{"compound": "Ru", "system": "neutral C interstitial (Cᵢ), 36-atom cell", "method": "r2SCAN", "near-Fermi-level density of states (DOS, window half-width ≈ 0.4 eV) [states/eV per atom]": 0.755}
{"compound": "cubic Laves phase HfMo₂", "system": "Sc-on-Hf substitution (Sc_{Hf}), 25% Sc", "method": "r2SCAN", "near-Fermi-level density of states (DOS, window half-width ≈ 0.4 eV) [states/eV per atom]": 0.642}
{"compound": "PtCuAl₃", "space_group": "P3m1", "system": "neutral Al on the Cu site (Al_{Cu}), 30-atom cell", "method": "PBE", "near-Fermi-level density of states (DOS, window half-width ≈ 0.4 eV) [states/eV per atom]": 0.254}
{"compound": "Ge", "space_group": "Ia3̄", "system": "substitutional Sb atom (Sb_{Ge}), 6.25% Sb", "method": "PBEsol", "near-Fermi-level density of states (DOS, window half-width ≈ 0.4 eV) [states/eV per atom]": 0.316}
{"compound": "AuSn₄", "space_group": "C2/c", "system": "neutral O interstitial (Oᵢ), 30-atom cell", "method": "SCAN", "near-Fermi-level density of states (DOS, window half-width ≈ 0.4 eV) [states/eV per atom]": 0.369}
{"compound": "B2 NiAl", "space_group": "Pm-3m", "system": "In substituting for Al, 1 in 16", "method": "PBE", "near-Fermi-level density of states (DOS, window half-width ≈ 0.4 eV) [states/eV per atom]": 0.418}
{"compound": "Hf3Sb", "space_group": "P63/mmc", "method": "PBE", "near-Fermi-level density of states (DOS, window half-width ≈ 0.4 eV) [states/eV per atom]": 0.999}
{"compound": "PdAuSn₈", "space_group": "C2", "system": "neutral Sn vacancy (V_{Sn}) (site 2 of 2), 30-atom cell", "method": "PBE", "near-Fermi-level density of states (DOS, window half-width ≈ 0.4 eV) [states/eV per atom]": 0.459}
{"compound": "LaYPt₄Si₄", "space_group": "Cmmm", "system": "neutral Pt vacancy (V_{Pt}) (site 1 of 2), 30-atom cell", "method": "r2SCAN", "near-Fermi-level density of states (DOS, window half-width ≈ 0.4 eV) [states/eV per atom]": 0.371}
{"compound": "HfTa₂Ge₆", "space_group": "C222", "system": "neutral Ge vacancy (V_{Ge}) (next to 5 Ge, 3 Hf and 2 Ta), 36-atom cell", "method": "PBEsol", "near-Fermi-level density of states (DOS, window half-width ≈ 0.4 eV) [states/eV per atom]": 0.334}
{"compound": "IrPtO₄", "space_group": "P3̄m1", "system": "under -1.6% of biaxial strain in the (0001) plane", "method": "AM05", "near-Fermi-level density of states (DOS, window half-width ≈ 0.4 eV) [states/eV per atom]": 0.383}
{"compound": "YIn₃N₄", "space_group": "Pm3̄m", "system": "neutral Y vacancy (V_{Y}), 32-atom cell", "method": "WC", "near-Fermi-level density of states (DOS, window half-width ≈ 0.4 eV) [states/eV per atom]": 0.572}
{"compound": "HfTiN₂", "space_group": "P2/m", "method": "r2SCAN+rVV10", "near-Fermi-level density of states (DOS, window half-width ≈ 0.4 eV) [states/eV per atom]": 0.406}
{"compound": "Li₄Mg₃Bi", "space_group": "Im3̄m", "method": "r2SCAN", "near-Fermi-level density of states (DOS, window half-width ≈ 0.4 eV) [states/eV per atom]": 0.302, "G_VRH [GPa]": 20.73, "VRH-averaged elastic modulus E [GPa]": 50.38, "Poisson's ratio νH in the Hill approximation": 0.215, "longitudinal sound speed in the polycrystalline material [km s⁻¹]": 4.244, "aggregate shear-wave velocity VS [km s⁻¹]": 2.557}
{"compound": "Sc₅Ta₅Ge₆", "space_group": "Pm", "system": "neutral Ta vacancy (V_{Ta}) (site 1 of 4), 32-atom cell", "method": "r2SCAN", "near-Fermi-level density of states (DOS, window half-width ≈ 0.4 eV) [states/eV per atom]": 0.565}
{"compound": "NbWGeSi₃", "space_group": "Pm", "system": "neutral Nb vacancy (V_{Nb}) (next to 2 Ge and 8 Si), 24-atom cell", "method": "PBE", "near-Fermi-level density of states (DOS, window half-width ≈ 0.4 eV) [states/eV per atom]": 0.330}
{"compound": "NbPt2Si3", "space_group": "Pmc21", "system": "Ge substituting for Si (next to 1 Nb, 5 Pt and 2 Si), 1 in 12", "method": "PBE", "near-Fermi-level density of states (DOS, window half-width ≈ 0.4 eV) [states/eV per atom]": 0.308}
{"compound": "TiAl2", "space_group": "Cmmm", "system": "Ta substituting for Ti, 1 in 12", "method": "PBEsol", "near-Fermi-level density of states (DOS, window half-width ≈ 0.4 eV) [states/eV per atom]": 0.483}
{"compound": "MoTe₂", "system": "Bi-on-Mo substitution (Bi_{Mo}) in a sheet, 12.5% Bi", "method": "PBEsol", "near-Fermi-level density of states (DOS, window half-width ≈ 0.4 eV) [states/eV per atom]": 0.417}
{"compound": "pyrite PdSe₂", "system": "neutral Se vacancy (V_{Se}), 24-atom cell", "method": "optB88-vdW", "near-Fermi-level density of states (DOS, window half-width ≈ 0.4 eV) [states/eV per atom]": 0.580}
{"compound": "Cu2Al3", "space_group": "P-3m1", "method": "r2SCAN+D3(BJ)", "near-Fermi-level density of states (DOS, window half-width ≈ 0.4 eV) [states/eV per atom]": 0.245}
{"compound": "NbVGa6", "space_group": "C2/m", "system": "neutral Ga vacancy (next to 8 Ga, 2 Nb and 2 V), 24-atom cell", "method": "PBEsol", "near-Fermi-level density of states (DOS, window half-width ≈ 0.4 eV) [states/eV per atom]": 0.385}
{"compound": "LaAuAl₃", "space_group": "I4mm", "system": "Pd-on-Au substitution (Pd_{Au}), 1 in 5", "method": "PBE", "near-Fermi-level density of states (DOS, window half-width ≈ 0.4 eV) [states/eV per atom]": 0.331}
{"compound": "Ru₂Al₃", "space_group": "I4/mmm", "system": "Ge-on-Al substitution (Ge_{Al}) (next to 9 Al and 5 Ru), 1 in 15", "method": "PBEsol", "near-Fermi-level density of states (DOS, window half-width ≈ 0.4 eV) [states/eV per atom]": 0.298}